BiSb<sub>3</sub>SeTe<sub>5</sub> (010) surface (Cm, no. 8), film thickness 6.4 Å | DFT-PBEsol | work function 4.69 eV
ScTiFe<sub>2</sub>O<sub>6</sub> (R3, no. 146) | DFT-r2SCAN (remark: not the ground state) | largest spin moment on one atom 3.899 μB
Cd2SSe (P4/mmm), neutral Se-on-S antisite, 32-atom cell, from the pure elements | PBE+D3 (remark: doubtful: it includes the strain energy of another functional's geometry) | defect formation energy 0.20 eV
ScInGaAlS<sub>6</sub> (R3, no. 146) | DFT-PBEsol (remark: doubtful: it includes the strain energy of another functional's geometry) | energy of formation -1.00 eV/atom
ZrTiSi4 (Pmmn), (010) surface, 3.6 Å film | DFT (LDA) | mean distance to the nearest neighbour 2.447 Å | distance between the film's outermost nuclei 2.968 Å | shortest distance between two atoms 2.278 Å
hcp elemental ruthenium | AM05 | density of states within about 0.4 eV of the Fermi level 0.768 states/eV per atom
Ta<sub>2</sub>NbC<sub>3</sub> (001) surface (Immm, no. 71), film thickness 14.1 Å | DFT-PBEsol | calculated band gap 0.00 eV
WMoS<sub>2</sub>Te<sub>2</sub> (P3m1, no. 156), As<sub>Te</sub> (next to 3 W), site fraction 1/8 | PW91 (remark: doubtful: it includes the strain energy of another functional's geometry) | substitution energy 0.33 eV